Calculations on the ledge along [011] on the (100) surface terminated by the Al layer of NiAl (#221) (unreconstructed, one layer high, from the vicinal (3 -1 1) surface with terraces 6.1 Å wide, lowest-energy edge termination in PBEsol at midway chemical potentials, whose least coordinated atom is Al with 7 neighbours, with 1 fewer Al atom per period than the crystal and its terraces would have, for the Ni atom with 12 neighbours within 2.98 Å) with PBEsol yield an outward displacement from the bulk position normal to the vicinal surface of 0.06 angstrom, an average bond length change relative to bulk of -0.4 % and a mean energy of the filled d states (EF set to zero) of -2.28 eV. With PBEsol, we obtain for the step edge parallel to [01-1] (vicinal tilt toward (111)) between (211) terraces of Mo (#229) (12-fold coordinated Mo atom (neighbors within 3.25 Å) on the stepped (433) surface with 6.3 Å wide terraces and unreconstructed single-layer steps) an outward displacement from the bulk position normal to the vicinal surface of 0.01 angstrom, an average bond length change relative to bulk of -1.5 % and a mean energy of the filled d states (EF set to zero) of -2.66 eV. With PBEsol, we obtain for step B, running along a close-packed row and exposing a triangular microfacet, on the nitrogen-terminated (111) surface of TiN (#225) (single-height step on vicinal (332) with 13.8 Å wide terraces, no reconstruction, PBEsol lowest-energy edge at midpoint chemical potentials, minimum coordination number 3 at N, N-deficient by 0.67 atoms per repeat unit with respect to the bulk and terraces, at the Ti site with coordination number 4 within 2.53 Å) an outward displacement from the bulk position normal to the vicinal surface of -0.27 angstrom, an average bond length change relative to bulk of -6.8 % and a mean energy of the filled d states (EF set to zero) of -3.43 eV. With PBEsol, we obtain for a single B-step kink (close-packed step, triangular microfacet) on (111) of Cu (#225) (stepped and kinked (9 11 5) surface, not reconstructed, inter-kink distance = 6.3 Å, terrace width = 7.3 Å, at the Cu site coordinated by 8 atoms within 3.03 Å) an outward displacement from the bulk position normal to the vicinal surface of -0.08 angstrom, an average bond length change relative to bulk of -1.2 % and a mean energy of the filled d states (EF set to zero) of -2.51 eV. Calculations on the A step (close-packed, with a square microfacet) on the (111) surface of CoSi2 (fluorite structure, unreconstructed, terrace ending in a whole Si-Co-Si layer, one layer high, from the vicinal (113) surface with terraces 5.4 Å wide, lowest-energy edge termination in PBEsol at midway chemical potentials, whose least coordinated atom is Si with 5 neighbours, with 1 more Si atom per period than the crystal and its terraces would have, for the Si atom with 5 neighbours within 2.76 Å) with PBEsol yield an outward displacement from the bulk position normal to the vicinal surface of -0.17 angstrom and an average bond length change relative to bulk of -3.5 %. Calculations on the step along [0001] on the (10-10) surface of Ru (P63/mmc) (unreconstructed, terrace ending in a close pair of planes, one layer high, from the vicinal (3-1-20) surface with terraces 6.7 Å wide, lowest-energy edge termination in PBEsol, whose least coordinated atom is Ru with 7 neighbours, for the Ru atom with 8 neighbours within 3.15 Å) with PBEsol yield an outward displacement from the bulk position normal to the vicinal surface of -0.07 angstrom, an average bond length change relative to bulk of -1.5 % and a mean energy of the filled d states (EF set to zero) of -2.67 eV. Calculations on the surface step with line direction [011] on the (100) plane of Rh (#225) (7-fold coordinated Rh atom (neighbors within 3.20 Å) on the stepped (3 -1 1) surface with 4.0 Å wide terraces and unreconstructed single-layer steps) with PBEsol yield an outward displacement from the bulk position normal to the vicinal surface of -0.14 angstrom, an average bond length change relative to bulk of -2.2 % and a mean energy of the filled d states (EF set to zero) of -2.36 eV. With PBEsol, we obtain for the surface step with line direction [1-11] on the (110) plane of MoSi2 (C11b structure, unreconstructed, one layer high, from the vicinal (3 2 -1) surface with terraces 9.8 Å wide, lowest-energy edge termination in PBEsol at midway chemical potentials, whose least coordinated atom is Si with 5 neighbours, stoichiometric, mean over the Si atoms with 8 neighbours within 3.13 Å) an outward displacement from the bulk position normal to the vicinal surface of -0.03 angstrom and an average bond length change relative to bulk of -0.5 %. Calculations on the surface step with line direction [1-10] on the (110) plane of RuAl (#221) (one-layer step without reconstruction, taken from a (4 4 -1) vicinal with 11.9 Å terraces, most stable PBEsol edge at the centre of the chemical potential window, lowest coordination at Al (CN 7), 0.5 more Al per period along the step than bulk and terraces account for, reported for the Al atom of CN 13, counting neighbours out to 3.09 Å) with PBEsol yield an outward displacement from the bulk position normal to the vicinal surface of 0.02 angstrom and an average bond length change relative to bulk of -0.2 %. Calculations on the non-close-packed step running along [11-2] on the (111) surface of NiSi2 (fluorite structure, unreconstructed, terrace ending in a whole Si-Ni-Si layer, one layer high, from the vicinal (132) surface with terraces 7.6 Å wide, second lowest-energy edge termination in PBEsol at midway chemical potentials, whose least coordinated atom is Si with 5 neighbours, with 1 more Si atom per period than the crystal and its terraces would have, mean over the Si atoms with 6 neighbours within 2.80 Å) with PBEsol yield an outward displacement from the bulk position normal to the vicinal surface of -0.11 angstrom and an average bond length change relative to bulk of -1.8 %. Calculations on the Al (110) surface (#225) (15.5 Å thick slab, relaxed (1×1) surface, cleaved between atomic layers 1.41 Å apart, Al atom 1.30 Å below the topmost atom) with r²SCAN yield an outward displacement from the ideal bulk position of 0.01 angstrom, a lateral displacement relative to the bulk-terminated position of 0.00 angstrom, a QTAIM atomic charge of 0.12 e and a closest Al–Al separation of 2.765 angstrom.